Computed values

Task: estimate the HSE06+D3 result for an ultrathin sheet of Sn2TiS6 (R-3, no. 148) (1L).
Answer: calculated Eg^dir 1.608 eV

Q: What does optPBE-vdW give for a (11-20)-oriented surface of ordered Ta0.5Nb0.5W2 (P-3m1, no. 164) (thickness t = 4.5 Å)?
A: The mean density of states in a window of roughly ±0.2 eV centred on EF is 1.141 states/eV per atom.

Task: estimate the DFT-r2SCAN result for neutral antisite P on the Ge sublattice in PbGeP2O8 (C2/c, no. 15) (supercell of 48 atoms).
Answer: average outward displacement of the defect's nearest neighbors -0.168 Å and maximum displacement of a host atom from its unrelaxed position 0.329 Å

Task: estimate the SG4 result for the (010) surface of CsPbAs (R3m) (6.5 Å film).
Answer: conduction band minimum below the vacuum level 2.25 eV

Task: estimate the DFT (LDA) result for ordered In0.75Ga0.25Se0.5S0.5 (Pm, no. 6).
Answer: effective mass of electrons 0.10 m0

Q: What does DFT-HSE06 give for a (110)-oriented surface of ordered Cd0.5Hg0.5S (I-42d, no. 122) (thickness t = 8.3 Å)?
A: The ionization potential is 6.34 eV.

Q: What does DFT-r2SCAN give for a (0001)-oriented surface of Au6GeBi2 (P-3m1, no. 164) (thickness t = 11.6 Å)?
A: The mean density of states in a window of roughly ±0.2 eV centred on EF is 0.360 states/eV per atom.

Q: What does rev-vdW-DF2 give for VWS4 (Cm, no. 8)?
A: The atomic volume is 17.3 A^3/atom.

Task: estimate the SevenNet-0 (machine-learned potential) result for a Bi substitutional on Si (site 2 of 5) in Sn2Si5 (C2/m, no. 12) (sublattice concentration 1/30).
Answer: ΔE_sub 0.52 eV

Q: What does PET-OMat-S (machine-learned potential) give for a (110)-oriented surface of Ni3Co4 (Immm, no. 71) (thickness t = 10.0 Å)?
A: The γ_surf is 2.05 J/m2.

Task: estimate the rVV10 result for YHBrI (P-3m1, no. 164).
Answer: calculated Eg^dir 3.195 eV

Task: estimate the BLYP result for neutral B in an interstitial position in In3RhIr2Mg3 (P-62m, no. 189) (supercell of 27 atoms).
Answer: mean density of states in a window of roughly ±0.4 eV centred on EF 0.403 states/eV per atom

Task: estimate the DFT-r2SCAN result for a (111)-oriented surface of Zn2Ni6C (Fm-3m, no. 225) (thickness t = 8.3 Å).
Answer: calculated band-gap energy 0.00 eV

Q: What does SevenNet-0 (machine-learned potential) give for the (100) surface of Pt4Si (P4/nmm) (3.9 Å film)?
A: The γ_surf is 1.51 J/m2.

Q: What does DFT-PBEsol give for a (10-10)-oriented surface of AlNiHf (P-62m, no. 189) (thickness t = 17.7 Å)?
A: The γ_surf is 2.43 J/m2.

Task: estimate the r2SCAN+D3(BJ)-ATM result for a neutral Nb-site vacancy (site 1 of 3) in Nb3Ti4 (P2_1/m, no. 11) (28-atom supercell, Nb-rich conditions).
Answer: formation enthalpy 2.13 eV

Q: What does DFT-r2SCAN give for a (100)-oriented surface of Al2Zn2Ca (I4/mmm, no. 139) (thickness t = 4.1 Å)?
A: The γ_surf is 1.14 J/m2.

Q: What does r2SCAN+SOC give for a B substitutional on Si (site 1 of 6) in ordered Sn0.5Si3Ge1.5C2 (P1, no. 1) (sublattice concentration 1/18)?
A: The mean density of states in a window of roughly ±0.4 eV centred on EF is 0.108 states/eV per atom.

Q: What does PET-OMat-S (machine-learned potential) give for antiperovskite Cu4N (Pm-3m, no. 221)?
A: The atomic volume is 11.4 A^3/atom.

Task: estimate the DFT-PBEsol result for InAlSb2 (Cm).
Answer: minimum interatomic distance 2.795 Å

Task: estimate the LAK result for CdPb2Se2Te (P-3m1, no. 164) (remark: doubtful).
Answer: effective mass of electrons 0.19 m0

Task: estimate the PBEsol+DMFT result for an ultrathin sheet of VSb3Se8 (R-3m, no. 166) (number of layers: 2).
Answer: calculated band-gap energy 0.00 eV

Q: What does HSEsol give for Sc16Se15N (Im-3m, no. 229)?
A: The mean density of states in a window of roughly ±0.4 eV centred on EF is 0.490 states/eV per atom.

Task: estimate the r2SCAN+SOC result for a Ga substitutional on Al (site 1 of 2) in Al3MoNb12 (Pmmm, no. 47) (sublattice concentration 1/6).
Answer: mean density of states in a window of roughly ±0.4 eV centred on EF 0.947 states/eV per atom

Q: What does DFT-HSE06 give for MnCuRbTeS (C222_1, no. 20) (remark: not the ground state)?
A: The calculated band-gap energy is 2.10 eV.

Task: estimate the DFT-HSE06 result for a neutral In-site vacancy in Al2GaIn3N6 (R3, no. 146) (24-atom supercell, referenced to the pure elements).
Answer: formation enthalpy 6.33 eV

Task: estimate the SevenNet-l3i5 (machine-learned potential) result for Mg4IrPdGe2 (P-6m2).
Answer: enthalpy of formation -0.44 eV per atom

Q: What does SCAN give for a Mo substitutional on In in InPd3 (Pm-3m, no. 221) (sublattice concentration 1/8) (remark: doubtful: it includes the strain energy of another functional's geometry)?
A: The ΔE_sub is 0.80 eV.

Task: estimate the DFT-HSE06 result for Cu2CoPt (I-4m2, no. 119) (remark: doubtful).
Answer: atomic volume 13.1 A^3/atom

Task: estimate the DFT-PBEsol result for a Cl substitutional on O in Pb2Ag5O6 (P-31m, no. 162) (sublattice concentration 1/12).
Answer: mean density of states in a window of roughly ±0.4 eV centred on EF 0.125 states/eV per atom

Q: What does r2SCAN+D3(BJ)-ATM give for a (10-10)-oriented surface of Sn2In3PdCa3 (P-62m, no. 189) (thickness t = 6.5 Å)?
A: The mean density of states in a window of roughly ±0.2 eV centred on EF is 0.787 states/eV per atom.

Q: What does DFT (LDA) give for a substitutional Cd atom in Si (sublattice concentration 1/54) (remark: doubtful: it includes the strain energy of another functional's geometry)?
A: The ΔE_sub is 2.13 eV.